When GaAlSb2 (P-4m2) is calculated with PET-MAD-S 1.6 (machine-learned potential) (remark: without LO-TO splitting), the highest zone-center phonon frequency is 322 cm⁻¹.
We ran r2SCAN on Sc2AlN3 (I-4m2) and found that its mean electron effective mass is 0.69 electron masses.
When Co3 Mn3 S8 (R-3m) (+1.2% (0001) biaxial strain) is calculated with BLYP, the net magnetic moment is 0.43 μB per atom.
When Mn1 Na1 O5 Ta1 (C2/c) is calculated with PBE+U, the formation energy is -2.46 eV per atom.